Simulation summary

Calculations on Rb3Au3As2 (R-3m) with r2SCAN+SOC yield a r²SCAN energy gap with spin-orbit interaction of 1.30 eV.
With r²SCAN, we obtain for Ti2NiCu (Pmm2) a titanium 3d occupation number per atom of 3.0, an occupied Ti 3d band center relative to the Fermi level of -1.92 eV, a nickel 3d occupation number per atom of 8.8, an occupied Ni 3d band center relative to the Fermi level of -2.45 eV, a copper 3d occupation number per atom of 9.6 and an occupied Cu 3d band center relative to the Fermi level of -3.78 eV.
Calculations on monoclinic Ba2Zn3In2 (C2/m, No. 12) with r²SCAN yield an unscreened Drude plasma frequency ħω_p of 2.97 eV, a minimum Drude plasma frequency over polarization directions of 1.91 eV, a lowest plasmon excitation energy of 9.56 eV, a plasmonic figure of merit −ε′/ε″ at 633 nm of 0.00, a solar absorptance αs (opaque) of 45 % and a daylight transmittance of a 10 nm film of 34 %.
With r²SCAN, we obtain for V6CoPd (Pm-3) a wavelength of the reflectance dip of 390 nm and a reflectance at the dip of 55 %.
With r²SCAN, we obtain for Sc2Rh5B2Sb (P4/mbm) a mean atoms-in-molecules (AIM) charge on Sc of 1.67 e, a mean atoms-in-molecules (AIM) charge on Rh of -0.65 e, a mean atoms-in-molecules (AIM) charge on B of -0.18 e and a mean atoms-in-molecules (AIM) charge on Sb of 0.29 e.
Calculations on tetragonal ThCd2Pb (P4/mmm, No. 123) with r²SCAN yield an electric field gradient Vzz at Pb of 64.0 ×10²¹ V/m² and an electric field gradient asymmetry η at the lead nucleus of 0.00.
With r²SCAN, we obtain for tetragonal SrPa4O10 (I4/mmm, No. 139) a calculated SOC-corrected band gap of 0.00 eV.
With r2SCAN+rVV10 shifted to the HSE06 gap, we obtain for triclinic C14H20O4 (P-1, No. 2) a n at 589 nm along the indicatrix axis 46° from the crystallographic c axis of 1.63, a n at 589 nm along the indicatrix axis 44° from the crystallographic c axis of 1.66 and a refractive index n at 14° from [010] (λ = 589 nm) of 1.68.
Calculations on ScMgCu10 (Pmmm) with r²SCAN yield a shortest Cu–Cu distance of 2.39 Å, a first-neighbor distance r(Mg–Cu) of 2.76 Å and a first-neighbor distance r(Sc–Cu) of 2.80 Å.
Calculations on orthorhombic CaHoCuSe2S (Cmcm, No. 63) with r²SCAN yield an electron effective mass along a of 0.36 mₑ, an effective mass of electrons along the crystallographic b axis of 0.94 mₑ and a c-axis electron effective mass of 1.0 mₑ.
With r²SCAN, we obtain for tetragonal Ba2ZnIn7 (P-4m2, No. 115) a L* of 82, a CIE a* of 0.00, a b* (CIELAB color) of -3 and a C* value in CIELAB color space of 3.
Calculations on Zr3Co4As4 (Pm) with r²SCAN yield a resistivity–mean free path product along the worst axis of 244 ×10⁻¹⁶ Ω m².